Computed values

CuPdMgO$_4$ in Imma by PBEsol+DMFT → largest persistent d-electron local moment in the paramagnet 0.906 μ_B, maximum equal-time d-shell moment 0.964 μ_B